Computed values

DFT-PBE gives PdPb2 in No. 140 (ε_[001] = +3%, uniaxial) a density of states within about 0.2 eV of the Fermi level of 0.537 states/eV per atom, an energy relative to the unstrained cell of 4.028 meV/atom and a uniaxial stress, positive in tension of 1.661 GPa.

DFT-PBEsol predicts that AuBr in Fm-3m has a density of states within about 0.2 eV of the Fermi level of 0.473 states/eV per atom, a mean Fermi velocity of 4.865 10⁵ m/s, an elastic constant C11 of 62.34 GPa, an elastic constant C12 of 69.65 GPa and an elastic constant C44 of 2.76 GPa.

DFT-PBEsol gives Ag3Cu2NiSn2 in No. 38 (-1.5% (010) biaxial strain) a density of states within about 0.2 eV of the Fermi level of 0.408 states/eV per atom, an energy relative to the unstrained cell of 2.954 meV/atom and a mean in-plane stress, positive in tension of -1.926 GPa.

DFT-PBE gives rutile-type WO2 a density of states within about 0.2 eV of the Fermi level of 0.305 states/eV per atom.

DFT-PBE predicts that Ba2PtAuAs2 in P-6m2 (+1.5% biaxial strain in the (11-20) plane, other dimensions held) has a density of states within about 0.2 eV of the Fermi level of 0.350 states/eV per atom and a mean in-plane stress, positive in tension of 1.690 GPa.

DFT (LDA) gives HfTiVN3 in No. 156 a density of states within about 0.2 eV of the Fermi level of 0.466 states/eV per atom.

PW91 gives Fe2CoPtNi4 in Pmmm a density of states within about 0.2 eV of the Fermi level of 0.617 states/eV per atom, a spin polarisation near the Fermi level of -45.22 % and a largest spin moment on one atom of 2.847 μB.

r²SCAN+rVV10 gives AlBNAs in No. 8 a density of states within about 0.2 eV of the Fermi level of 0.120 states/eV per atom.

BLYP gives CdSiCTe in No. 156 a density of states within about 0.2 eV of the Fermi level of 0.275 states/eV per atom and a mean Fermi velocity of 3.182 10⁵ m/s.

DFT-r2SCAN gives MoVS4 in No. 187 (+1% (0001) biaxial strain) a density of states within about 0.2 eV of the Fermi level of 0.135 states/eV per atom, a spin polarisation near the Fermi level of -55.85 % and a largest spin moment on one atom of 0.992 μB.

DFT-PBEsol gives Nb2ZrN3 in No. 139 a density of states within about 0.2 eV of the Fermi level of 0.417 states/eV per atom.

DFT-PBE gives IrCu in P63/mmc a density of states within about 0.2 eV of the Fermi level of 1.217 states/eV per atom and a mean Fermi velocity of 3.036 10⁵ m/s.

DFT-PBE predicts that Hf2Zr3N5 in R-3m (+1.5% biaxial strain in the (0001) plane) has a density of states within about 0.2 eV of the Fermi level of 0.336 states/eV per atom, an energy relative to the unstrained cell of 6.889 meV/atom and a mean in-plane stress, positive in tension of 6.316 GPa.

DFT-PBE gives IrCuAl6 in P-6m2 (at 1.5 GPa) a density of states within about 0.2 eV of the Fermi level of 0.333 states/eV per atom.

DFT-PBEsol predicts that SnPbSi in No. 8 has a density of states within about 0.2 eV of the Fermi level of 0.133 states/eV per atom.

BLYP predicts that Pt3Cu in No. 187 (fixed Co3Cu cell) has a density of states within about 0.2 eV of the Fermi level of 0.664 states/eV per atom and a mean Fermi velocity of 6.589 10⁵ m/s.

DFT-PBEsol gives Ti3MoN2 in Imm2 (+1.5% uniaxial strain along [010], other dimensions held) a density of states within about 0.2 eV of the Fermi level of 0.727 states/eV per atom, an energy relative to the unstrained cell of 3.057 meV/atom and a uniaxial stress, positive in tension of 5.245 GPa.

DFT-PBEsol predicts that TiAl in No. 65 (fixed MoAl cell) has a density of states within about 0.2 eV of the Fermi level of 1.066 states/eV per atom.

DFT-PBEsol predicts that Co2Pd in No. 63 (non-spin-polarized) has a density of states within about 0.2 eV of the Fermi level of 2.857 states/eV per atom and an energy relative to the ferromagnetic start of 325.3 meV per Co atom.

DFT-PBEsol gives CoNiSi2 in P4/mmm a density of states within about 0.2 eV of the Fermi level of 0.532 states/eV per atom and a mean Fermi velocity of 4.013 10⁵ m/s.

DFT-PBE gives Ag3Cu3Bi2 in No. 25 (+1.5% (001) biaxial strain) a density of states within about 0.2 eV of the Fermi level of 0.397 states/eV per atom, an energy relative to the unstrained cell of 1.157 meV/atom and a mean in-plane stress, positive in tension of 0.462 GPa.

DFT-r2SCAN gives AuTlSe2 in I-4m2 a density of states within about 0.2 eV of the Fermi level of 0.732 states/eV per atom and a mean Fermi velocity of 3.958 10⁵ m/s.

DFT-PBE gives Zr2CrN3 in No. 187 (P = 4 GPa) a density of states within about 0.2 eV of the Fermi level of 0.451 states/eV per atom.

DFT-r2SCAN gives Fe2Co3Pt3 in No. 115 a density of states within about 0.2 eV of the Fermi level of 0.614 states/eV per atom, a spin polarisation near the Fermi level of -52.51 % and a largest spin moment on one atom of 3.287 μB.

DFT-PBEsol gives Pt3Hg in No. 221 (+1.6% (111) biaxial strain, out-of-plane dimension fixed) a density of states within about 0.2 eV of the Fermi level of 1.024 states/eV per atom, a mean Fermi velocity of 3.741 10⁵ m/s, an energy relative to the unstrained cell of 11.60 meV/atom and a mean in-plane stress, positive in tension of 6.922 GPa.

DFT-PBEsol gives SbAlP2 in P-4m2 a density of states within about 0.2 eV of the Fermi level of 0.376 states/eV per atom and a mean Fermi velocity of 5.166 10⁵ m/s.

DFT-r2SCAN predicts that rock-salt HfN in Fm-3m has a density of states within about 0.2 eV of the Fermi level of 0.294 states/eV per atom and a mean Fermi velocity of 11.20 10⁵ m/s.

DFT-PBE gives Ag2Cu3PdSn2 in No. 6 a density of states within about 0.2 eV of the Fermi level of 0.302 states/eV per atom.

DFT-PBEsol gives NaPb3 in P4/mmm (-2.25% biaxial strain in the (110) plane, other dimensions held) (remark: doubtful) a density of states within about 0.2 eV of the Fermi level of 0.486 states/eV per atom, a mean Fermi velocity of 5.784 10⁵ m/s and an energy relative to the unstrained cell of 8.724 meV/atom.

DFT-PBEsol gives Pt2GaAl2 in No. 156 a density of states within about 0.2 eV of the Fermi level of 0.175 states/eV per atom.

r²SCAN+rVV10 gives NiAsS3 in C2/m (on the lattice of NiPS3) a density of states within about 0.2 eV of the Fermi level of 0.776 states/eV per atom.

DFT-PBE gives AgCuAl2 in No. 160 (-1% (11-20) biaxial strain) a density of states within about 0.2 eV of the Fermi level of 0.300 states/eV per atom, an energy relative to the unstrained cell of 1.771 meV/atom and a mean in-plane stress, positive in tension of -1.734 GPa.